DFT results

## Mg2Ga5 [I4/mmm], r²SCAN geometry
PBEsol + Boltzmann transport with a constant mean free path results
remark: the same calculation in r2SCAN missed its lab check
apparent carrier density from the size of the mean Hall coefficient at 295 K: 2.08 ×10²² cm⁻³
Hall mobility at 295 K per nm of mean free path: 1.69 cm²/(V s)

## Pd5AgP [P4/mmm], r2SCAN structure
HSE06 + Boltzmann transport with a constant mean free path results
remark: the same calculation in r2SCAN missed its lab check
apparent carrier density from the size of the mean Hall coefficient at 295 K: 3.95 ×10²² cm⁻³
Hall mobility at 295 K per nm of mean free path: 1.17 cm²/(V s)

## Pt2CuIn [P4/mmm], r²SCAN geometry
LAK + Boltzmann transport with a constant mean free path results
remark: the same calculation in r2SCAN missed its lab check
apparent carrier density from the size of the mean Hall coefficient at 295 K: 1.76 ×10²² cm⁻³
Hall mobility at 295 K per nm of mean free path: 2.39 cm²/(V s)

## LaIrSi3 [I4mm], r2SCAN structure
PBEsol + Boltzmann transport with a constant mean free path results
remark: the same calculation in r2SCAN missed its lab check
apparent carrier density from the size of the mean Hall coefficient at 295 K: 4.63 ×10²² cm⁻³
Hall mobility at 295 K per nm of mean free path: 0.695 cm²/(V s)